{"formula": "Ti-site co-substituted α-PbO₂-type TiO₂ (1 Sr + 2 Ta, 16-f.u. cell)", "case": "lowest arrangement found, stress-free", "xc": "DFT-LDA", "remark": "the same calculation in r2SCAN+rVV10 missed its lab check; the rutile cell can't hold a distortion that may lower it; the α-PbO2-type cell is partly reconstructed; these methods wrongly put other TiO2 phases below rutile; the α-PbO2-type cell's phonons weren't tested", "energy relative to the rutile phase [meV per formula unit]": -70.3}
{"formula": "Ti-site co-substituted α-PbO₂-type TiO₂ (1 Y + 1 Sb, 16-f.u. cell)", "case": "lowest arrangement found, stress-free", "xc": "GGA-PBEsol", "remark": "the same calculation in r2SCAN+rVV10 missed its lab check; the rutile cell can't hold a distortion that may lower it; these methods wrongly put other TiO2 phases below rutile; the α-PbO2-type cell's phonons weren't tested", "energy relative to the rutile phase [meV per formula unit]": -42.0}
{"formula": "anatase TiO2 with 1 Gd for Ti and 1 Ta for Ti in 16 formula units", "case": "lowest arrangement found, stress-free", "xc": "GGA-PBEsol", "remark": "the same calculation in r2SCAN+rVV10 missed its lab check; the rutile cell can't hold a distortion that may lower it; these methods wrongly put other TiO2 phases below rutile", "energy relative to the rutile phase [meV per formula unit]": -50.6}
{"formula": "scandium- and molybdenum-doped TiO₂ anatase (2 Sc and 1 Mo in place of titanium in 16 formula units)", "case": "lowest arrangement found, stress-free", "xc": "r²SCAN+rVV10", "remark": "this method missed its lab check; the rutile cell can't hold a distortion that may lower it; these methods wrongly put other TiO2 phases below rutile", "energy relative to the rutile phase [meV per formula unit]": 4.4}
{"formula": "anatase TiO2 with 1 Er for Ti and 1 Ta for Ti in 16 formula units", "case": "lowest arrangement found, stress-free", "xc": "DFT-LDA", "remark": "the same calculation in r2SCAN+rVV10 missed its lab check; the rutile cell can't hold a distortion that may lower it; these methods wrongly put other TiO2 phases below rutile", "energy relative to the rutile phase [meV per formula unit]": -22.6}
{"formula": "α-PbO2-type TiO2 with 1 C for Ti in 16 formula units", "case": "stress-free", "xc": "HSE06 on r²SCAN+rVV10 geometries", "remark": "the same calculation in r2SCAN+rVV10 missed its lab check; these methods wrongly put other TiO2 phases below rutile; the α-PbO2-type cell's phonons weren't tested", "energy relative to the rutile phase [meV per formula unit]": 9.1}
{"formula": "bismuth- and tantalum-doped TiO₂ anatase (1 Bi and 1 Ta in place of titanium in 16 formula units)", "case": "lowest arrangement found, stress-free", "xc": "r²SCAN+rVV10", "remark": "this method missed its lab check; the rutile cell can't hold a distortion that may lower it; these methods wrongly put other TiO2 phases below rutile", "energy relative to the rutile phase [meV per formula unit]": 20.2}